Computed values

compound  case  theory  remark  shortest Ga–O bond length [angstrom]  longest Ga–O bond length [angstrom]  bond length between surface Ga and adsorbate N [angstrom]
hydroxylated (010) face of beta-Ga2O3 bearing 5.8 terminal and 5.8 bridging OH groups per square nanometer  surface Ga atom (bonded to 5 O, and to N of the adsorbate; 1.6 Å below the adsorbate-free surface's top heavy atom) beside the adsorbed product of the step O-H* + ZrCp(NMe2)3 → O-Zr(C5H5)(NMe2)2* + HNMe2, surface coverage 0.73 nm⁻²  r2SCAN+rVV10  the product may have lower forms  1.92  2.15  2.11